Relaxed structures from a DFT study of Si on Al's site at the perfect basal screw dislocation in AlN (P63mc)

They can include metastable forms and reference structures, such as a clean host or a free molecule. Learned potentials proposed many of the starting structures, and made any amorphous part.

The defect in the dipole's cell (Al287N288Si, charge -1), relaxed in r2SCAN:
576
Lattice="16.2484 -14.9327 1.5532 16.1962 14.9327 -1.5536 0 0 12.4276" pbc="T T T"
N 22.738 7.163 -0.671
Al 10.127 7.768 -0.606
Al 20.942 7.752 -0.469
N 20.94 9.656 -0.457
Al 11.908 10.273 -0.472
Al 11.943 5.286 -0.38
N 11.924 7.181 -0.442
N 17.325 7.181 -0.355
Al 15.531 7.772 -0.356
N 15.526 9.669 -0.372
Al 17.323 10.251 -0.36
N 15.54 4.694 -0.261
N 20.955 4.701 -0.33
Al 17.337 5.283 -0.263
N 17.311 12.149 -0.302
Al 15.515 12.745 -0.291
N 11.926 2.192 -0.144
N 17.313 2.201 -0.059
Al 15.532 2.795 -0.097
Al 20.921 2.798 -0.027
N 15.553 -0.292 0.148
Al 17.343 0.303 0.144
N 22.611 2.162 0.121
Al 28.992 2.811 0.139
Al 11.957 0.29 0.175
N 3.769 2.19 0.171
N 17.35 -2.786 0.314
Al 15.562 -2.188 0.285
N 20.917 -0.318 0.27
N 11.965 -2.79 0.366
Al 20.941 -2.202 0.426
N 10.196 -0.309 0.361
Al 22.691 0.322 0.448
Al 10.176 -2.195 0.508
Al 7.443 2.78 0.513
N 10.173 -5.258 0.62
Al 22.753 -4.682 0.636
N 22.732 -2.793 0.627
N 7.442 4.675 0.578
Al 25.508 5.289 0.566
Si 24.074 2.815 0.749
N 26.372 -5.269 0.908
Al 6.537 -4.684 0.931
N 23.738 4.644 0.861
N 9.215 7.166 0.933
Al 23.654 7.739 0.864
N 6.521 -2.782 0.959
Al 26.336 -2.121 0.988
Al 9.227 5.269 0.952
N 26.296 -0.188 1.054
N 20.026 7.177 1.103
Al 12.832 7.775 1.115
N 12.828 9.67 1.083
Al 20.029 10.234 1.115
N 28.134 -2.757 1.158
Al 4.728 -2.212 1.166
N 9.176 2.183 1.247
N 12.848 4.69 1.203
Al 20.037 5.279 1.22
N 14.627 7.183 1.198
Al 18.232 7.763 1.189
N 18.229 9.661 1.184
Al 14.621 10.26 1.178
N 14.611 12.157 1.245
Al 6.478 0.314 1.295
Al 28.081 0.343 1.327
N 18.233 4.698 1.302
Al 14.64 5.285 1.274
Al 18.221 12.73 1.258
N 4.715 -0.313 1.361
N 31.76 -0.29 1.393
Al 1.104 0.295 1.435
Al 12.838 2.795 1.395
N 14.622 2.2 1.472
N 19.946 2.187 1.515
Al 18.201 2.795 1.487
N 14.605 -12.728 1.641
Al 18.237 -12.142 1.681
N 12.869 -0.299 1.745
N 18.222 -0.305 1.727
Al 14.65 0.299 1.683
N 28.001 2.245 1.665
N 18.261 -10.244 1.829
Al 14.668 -9.65 1.834
Al 20.01 0.3 1.775
Al 4.682 2.796 1.766
N 12.874 -10.229 1.892
Al 20.051 -9.65 1.922
N 14.668 -7.753 1.908
Al 18.258 -7.169 1.932
N 18.254 -5.278 1.932
Al 14.666 -4.677 1.922
N 14.66 -2.783 1.852
Al 12.868 -2.194 1.894
Al 18.248 -2.197 1.867
Al 9.22 0.27 1.906
N 6.434 2.166 1.929
N 20.051 -7.759 2.019
Al 12.877 -7.156 1.978
N 12.874 -5.265 1.998
Al 20.051 -4.694 2.009
N 20.03 -2.811 1.968
N 9.266 -7.75 2.148
N 9.236 -2.782 2.104
N 23.66 -0.315 2.063
Al 26.161 2.883 2.079
N 26.378 4.764 2.144
Al 6.508 5.261 2.12
Al 23.669 -7.175 2.237
N 23.672 -5.277 2.211
Al 9.251 -4.685 2.192
Al 23.65 -2.19 2.199
Al 25.463 -4.668 2.443
N 22.751 7.106 2.434
N 7.458 -5.282 2.458
N 25.449 -2.771 2.508
Al 7.453 -2.197 2.5
Al 22.766 5.159 2.522
Al 10.129 7.764 2.499
N 10.159 4.68 2.554
Al 20.955 7.729 2.634
N 20.946 9.64 2.649
Al 11.926 10.251 2.633
N 3.817 -2.797 2.719
Al 29.06 -2.172 2.732
N 7.497 -0.301 2.706
Al 25.366 0.336 2.707
Al 11.944 5.286 2.727
N 11.927 7.182 2.664
Al 15.532 7.77 2.749
N 15.528 9.666 2.731
Al 17.325 10.248 2.745
N 29.057 -0.27 2.848
Al 10.153 2.795 2.787
N 15.538 4.693 2.846
N 20.947 4.677 2.766
Al 17.335 5.284 2.845
N 17.326 7.182 2.752
N 17.317 12.146 2.803
Al 15.521 12.74 2.813
N 2.019 -0.302 2.961
Al 3.802 0.299 2.96
Al 30.845 0.302 2.958
N 11.926 2.191 2.964
Al 15.521 2.795 3.015
Al 20.891 2.761 3.031
N 17.295 2.199 3.06
N 17.329 -12.739 3.204
Al 15.536 -12.14 3.202
N 22.523 2.069 3.156
Al 29.024 2.804 3.22
N 15.544 -0.295 3.258
Al 11.955 0.289 3.282
Al 17.332 0.3 3.254
N 3.772 2.19 3.274
N 15.568 -10.243 3.368
Al 17.358 -9.652 3.389
N 17.346 -2.789 3.426
Al 15.558 -2.19 3.393
N 20.882 -0.358 3.368
N 20.96 -10.239 3.474
Al 11.974 -9.635 3.484
N 17.358 -7.758 3.475
N 11.971 -7.737 3.536
Al 15.566 -7.163 3.464
N 15.563 -5.27 3.476
Al 17.358 -4.681 3.478
N 11.963 -2.793 3.473
Al 20.932 -2.224 3.53
N 10.195 -0.311 3.467
Al 22.649 0.294 3.503
Al 20.962 -7.175 3.591
N 20.961 -5.281 3.581
Al 11.964 -4.685 3.559
Al 10.174 -2.198 3.614
N 25.413 2.142 3.628
Al 7.444 2.78 3.62
Al 10.168 -7.17 3.702
N 10.169 -5.269 3.728
Al 22.755 -4.684 3.744
N 22.734 -2.794 3.737
N 7.443 4.674 3.684
Al 25.447 5.307 3.738
N 22.755 -7.775 3.764
N 26.379 -5.272 4.014
Al 6.537 -4.688 4.035
N 9.216 7.165 4.04
Al 23.641 7.737 3.973
N 6.521 -2.785 4.063
Al 26.381 -2.198 4.104
N 23.69 4.675 4.107
Al 9.227 5.268 4.059
N 26.413 -0.33 4.199
N 20.031 7.17 4.211
Al 12.835 7.768 4.225
N 12.835 9.66 4.197
Al 20.03 10.234 4.217
N 28.178 -2.793 4.263
Al 4.729 -2.212 4.271
Al 23.674 2.745 4.312
N 12.848 4.69 4.311
Al 20.044 5.269 4.321
N 14.63 7.181 4.306
Al 18.236 7.759 4.295
N 18.23 9.658 4.291
Al 14.628 10.251 4.286
Al 6.478 0.314 4.402
Al 28.159 0.297 4.435
N 9.177 2.183 4.353
N 18.236 4.696 4.408
Al 14.642 5.284 4.383
N 14.629 12.145 4.354
Al 18.222 12.729 4.365
N 4.715 -0.313 4.466
N 31.771 -0.294 4.491
Al 1.114 0.294 4.538
Al 12.836 2.795 4.505
N 14.619 2.2 4.586
N 19.949 2.189 4.629
Al 18.202 2.794 4.594
N 14.626 -12.731 4.729
Al 18.241 -12.142 4.779
N 18.222 -0.304 4.836
Al 14.647 0.299 4.793
N 28.182 2.202 4.781
N 18.263 -10.244 4.931
Al 14.672 -9.648 4.937
N 12.867 -0.299 4.853
Al 20.011 0.301 4.869
Al 4.682 2.796 4.872
N 12.885 -10.234 4.996
Al 20.053 -9.649 5.027
N 14.668 -7.751 5.016
Al 18.26 -7.167 5.038
N 18.256 -5.276 5.04
Al 14.666 -4.676 5.028
N 14.659 -2.783 4.961
Al 12.867 -2.194 5
Al 18.248 -2.196 4.974
Al 9.22 0.269 5.013
N 6.434 2.165 5.035
Al 26.42 2.835 5.004
N 20.052 -7.758 5.126
Al 12.876 -7.153 5.082
N 12.873 -5.263 5.105
Al 20.053 -4.691 5.121
N 20.032 -2.804 5.086
N 23.709 -0.305 5.136
N 9.235 -2.783 5.211
N 26.416 4.725 5.219
Al 6.508 5.26 5.227
N 9.25 -7.732 5.28
Al 23.669 -7.18 5.344
N 23.673 -5.284 5.317
Al 9.247 -4.687 5.297
Al 23.672 -2.188 5.295
N 7.452 -5.281 5.562
Al 25.465 -4.686 5.554
N 25.457 -2.797 5.62
Al 7.452 -2.198 5.606
N 22.735 7.162 5.565
Al 10.131 7.759 5.609
Al 25.451 0.33 5.729
N 10.159 4.679 5.662
Al 22.749 5.249 5.669
Al 20.94 7.749 5.747
Al 11.927 10.247 5.741
N 3.819 -2.798 5.824
Al 29.082 -2.196 5.841
N 7.496 -0.302 5.812
Al 11.945 5.284 5.836
N 11.929 7.178 5.773
N 15.53 9.663 5.843
N 20.938 9.654 5.759
Al 10.152 2.794 5.896
N 20.951 4.692 5.885
N 17.329 7.18 5.86
Al 15.534 7.767 5.858
Al 17.327 10.246 5.853
N 17.321 12.144 5.912
Al 15.526 12.735 5.925
N 29.102 -0.303 5.965
N 15.542 4.693 5.955
Al 17.34 5.283 5.953
N 2.02 -0.303 6.069
Al 3.803 0.299 6.067
Al 30.877 0.293 6.067
N 11.925 2.192 6.073
N 22.687 2.175 6.08
Al 15.527 2.795 6.125
Al 20.935 2.781 6.104
N 17.304 2.201 6.172
N 17.345 -12.741 6.304
Al 15.559 -12.141 6.297
Al 29.121 2.808 6.318
N 15.547 -0.293 6.366
Al 11.955 0.29 6.391
Al 17.335 0.303 6.361
N 3.775 2.189 6.381
N 15.578 -10.243 6.468
Al 17.366 -9.65 6.493
N 17.347 -2.785 6.534
Al 15.559 -2.188 6.5
N 20.939 -0.309 6.463
N 25.443 2.214 6.452
N 20.96 -10.24 6.58
Al 11.994 -9.622 6.58
N 17.362 -7.756 6.582
N 11.973 -7.728 6.644
Al 15.571 -7.158 6.568
N 15.566 -5.266 6.582
Al 17.36 -4.677 6.585
N 11.964 -2.788 6.58
Al 20.953 -2.2 6.63
N 10.195 -0.31 6.574
Al 22.716 0.328 6.565
Al 20.964 -7.174 6.698
N 20.965 -5.28 6.688
Al 11.967 -4.678 6.665
Al 10.174 -2.196 6.72
Al 7.442 2.78 6.728
Al 10.171 -7.149 6.809
N 10.171 -5.254 6.836
Al 22.758 -4.68 6.846
N 22.744 -2.787 6.832
N 7.442 4.675 6.793
Al 25.469 5.309 6.807
N 22.755 -7.777 6.871
N 26.382 -5.28 7.125
Al 6.535 -4.686 7.141
N 9.216 7.165 7.149
Al 23.65 7.765 7.086
N 6.52 -2.783 7.17
Al 26.385 -2.189 7.199
N 23.71 4.695 7.218
Al 9.226 5.268 7.167
N 26.426 -0.305 7.277
N 20.027 7.177 7.322
Al 12.834 7.77 7.334
N 12.832 9.663 7.308
Al 20.026 10.241 7.328
N 28.177 -2.795 7.369
Al 4.727 -2.212 7.378
Al 23.781 2.772 7.418
N 12.85 4.69 7.419
Al 20.042 5.276 7.435
N 14.63 7.181 7.414
Al 18.233 7.762 7.405
N 18.228 9.661 7.402
Al 14.626 10.252 7.395
Al 6.476 0.314 7.51
Al 28.186 0.292 7.524
N 9.175 2.183 7.461
N 18.243 4.694 7.517
Al 14.643 5.284 7.491
N 14.622 12.147 7.463
Al 18.219 12.731 7.476
N 4.714 -0.313 7.575
N 31.777 -0.3 7.611
Al 12.84 2.795 7.613
Al 1.118 0.293 7.65
N 14.625 2.201 7.695
N 20.014 2.201 7.714
Al 18.237 2.792 7.693
N 14.692 -12.74 7.839
N 28.23 2.198 7.838
Al 18.245 -12.143 7.887
N 18.245 -0.295 7.935
Al 14.651 0.301 7.901
Al 26.488 2.856 7.89
N 18.265 -10.244 8.038
Al 14.693 -9.64 8.041
N 12.87 -0.297 7.96
Al 20.036 0.309 7.972
Al 4.679 2.796 7.981
N 12.912 -10.228 8.092
Al 20.054 -9.649 8.134
N 14.677 -7.745 8.122
Al 18.263 -7.163 8.144
N 18.26 -5.271 8.146
Al 14.67 -4.672 8.135
N 14.662 -2.779 8.068
Al 12.869 -2.191 8.107
Al 18.256 -2.19 8.077
Al 9.219 0.27 8.12
N 6.432 2.166 8.143
N 20.054 -7.758 8.233
Al 12.885 -7.145 8.186
N 12.877 -5.257 8.21
Al 20.057 -4.683 8.224
N 20.043 -2.792 8.181
N 23.708 -0.291 8.223
N 9.237 -2.774 8.318
N 26.447 4.734 8.276
Al 6.507 5.262 8.335
N 9.254 -7.728 8.375
Al 23.669 -7.178 8.45
N 23.674 -5.281 8.42
Al 9.251 -4.674 8.405
Al 23.671 -2.183 8.39
N 7.458 -5.262 8.673
Al 25.465 -4.68 8.657
N 25.456 -2.786 8.715
Al 7.452 -2.196 8.713
N 22.735 7.177 8.666
Al 10.128 7.767 8.717
Al 25.463 0.328 8.785
N 10.159 4.68 8.769
Al 22.754 5.269 8.759
Al 11.92 10.258 8.85
N 3.816 -2.792 8.933
N 7.496 -0.3 8.92
Al 11.944 5.286 8.943
N 11.925 7.183 8.881
Al 20.939 7.758 8.855
N 20.938 9.661 8.866
Al 29.074 -2.194 8.95
Al 10.152 2.795 9.002
N 20.959 4.701 8.996
N 17.326 7.179 8.968
Al 15.532 7.769 8.967
N 15.526 9.666 8.953
Al 17.323 10.25 8.961
N 17.312 12.148 9.022
Al 15.515 12.74 9.036
N 29.086 -0.299 9.08
N 22.69 2.154 9.139
N 15.545 4.692 9.062
Al 17.341 5.281 9.06
N 2.017 -0.302 9.184
Al 3.8 0.299 9.178
Al 30.868 0.293 9.179
N 11.925 2.192 9.179
N 25.474 2.236 9.247
Al 15.542 2.793 9.229
Al 20.951 2.794 9.231
N 17.331 2.202 9.272
N 17.357 -12.743 9.419
Al 15.577 -12.142 9.417
Al 29.107 2.801 9.42
N 15.558 -0.29 9.47
Al 11.956 0.291 9.497
Al 17.35 0.304 9.466
N 3.772 2.19 9.493
N 15.584 -10.243 9.579
Al 17.371 -9.649 9.602
N 17.354 -2.78 9.638
Al 15.564 -2.186 9.606
N 20.933 -0.309 9.569
N 20.959 -10.239 9.688
Al 12.018 -9.613 9.673
N 17.365 -7.755 9.688
N 11.984 -7.722 9.746
Al 15.575 -7.156 9.677
N 15.569 -5.264 9.689
Al 17.364 -4.674 9.692
N 11.965 -2.787 9.687
Al 20.951 -2.2 9.736
N 10.196 -0.307 9.682
Al 22.709 0.307 9.68
Al 20.962 -7.172 9.805
N 20.963 -5.278 9.793
Al 11.971 -4.677 9.772
Al 10.176 -2.193 9.828
Al 7.442 2.78 9.835
Al 10.181 -7.147 9.905
N 10.175 -5.253 9.94
Al 22.757 -4.68 9.949
N 22.741 -2.789 9.926
N 7.441 4.675 9.899
Al 25.486 5.319 9.878
N 22.755 -7.773 9.978
N 26.375 -5.268 10.234
Al 23.655 7.768 10.188
Al 6.535 -4.678 10.251
N 6.52 -2.778 10.279
Al 26.363 -2.18 10.301
Al 23.929 2.773 10.325
N 23.728 4.689 10.265
Al 9.226 5.27 10.273
N 9.213 7.167 10.254
N 26.376 -0.289 10.366
N 20.024 7.179 10.427
Al 12.83 7.777 10.441
N 12.824 9.673 10.416
Al 20.025 10.243 10.436
N 28.16 -2.779 10.478
Al 4.727 -2.209 10.487
N 12.849 4.69 10.524
Al 20.038 5.28 10.544
N 14.626 7.184 10.52
Al 18.231 7.765 10.511
N 18.227 9.663 10.507
Al 14.619 10.258 10.503
Al 6.477 0.314 10.617
Al 28.148 0.289 10.633
N 9.175 2.184 10.568
N 18.244 4.692 10.625
Al 14.641 5.285 10.595
N 14.605 12.156 10.572
Al 18.218 12.733 10.582
N 4.714 -0.311 10.683
N 31.759 -0.294 10.728
Al 12.841 2.795 10.716
Al 1.104 0.294 10.763
N 14.626 2.2 10.793
N 20.038 2.201 10.836
Al 18.248 2.789 10.806
N 14.681 -12.74 10.949
N 28.178 2.19 10.933
Al 26.453 2.84 10.865
Al 18.24 -12.144 11.004
N 18.249 -0.293 11.045
Al 14.653 0.3 11.004
N 12.872 -0.297 11.066
Al 20.045 0.305 11.094
Al 4.68 2.796 11.09
N 12.909 -10.234 11.197
N 18.262 -10.245 11.151
Al 14.692 -9.644 11.15
Al 20.052 -9.65 11.243
N 14.677 -7.748 11.228
Al 14.671 -4.672 11.243
N 14.663 -2.78 11.173
Al 12.87 -2.192 11.214
Al 18.258 -2.19 11.186
Al 9.22 0.27 11.228
N 20.053 -7.759 11.339
Al 18.262 -7.165 11.253
Al 12.886 -7.146 11.295
N 12.878 -5.258 11.319
N 18.26 -5.272 11.253
Al 20.057 -4.684 11.331
N 20.044 -2.793 11.288
N 6.433 2.166 11.251
N 9.238 -2.775 11.424
N 23.606 -0.317 11.35
N 26.437 4.697 11.364
Al 6.508 5.262 11.441
N 9.263 -7.726 11.471
N 23.671 -5.273 11.529
Al 9.254 -4.675 11.511
Al 23.633 -2.19 11.506
Al 23.669 -7.173 11.557
N 7.46 -5.262 11.779
Al 25.46 -4.663 11.768
N 25.438 -2.76 11.827
Al 7.452 -2.196 11.821
Al 25.341 0.312 11.834
N 25.026 2.197 11.787
Al 22.75 5.252 11.813
N 10.158 4.68 11.875
N 3.815 -2.791 12.041
N 7.496 -0.3 12.028
Al 29.054 -2.176 12.063
Al 10.153 2.795 12.108
N 29.041 -0.278 12.199
N 2.016 -0.301 12.288
Al 3.8 0.299 12.284
Al 30.831 0.303 12.293
N 17.334 -12.74 12.533
Al 15.543 -12.144 12.54
N 15.571 -10.245 12.694
Al 17.362 -9.652 12.712
N 20.959 -10.239 12.796
Al 12.006 -9.624 12.778
N 17.361 -7.758 12.795
Al 15.57 -7.161 12.787
N 15.566 -5.268 12.797
Al 17.36 -4.678 12.798
N 11.979 -7.732 12.85
Al 20.961 -7.175 12.911
N 20.961 -5.284 12.899
Al 11.969 -4.68 12.88
Al 10.179 -7.152 13.012
N 22.755 -7.773 13.085
